DFT results

rev-vdW-DF2 predicts that the band of the symmetric C-H stretch of CH3 bonded to Si (3 modes per cell) at the reacting site before the step O-SiMe3* + AlMe2(OiPr) → O-AlMe(OiPr)* + SiMe4 (earlier: SiMe3(NMe2) binds at O-H and loses NMe2 as HNMe2) on α-cristobalite SiO2(101) with 4.9 single silanols per nm² (1.6 nm² cell) has a mean length of the stretching bonds of 1.103 Å.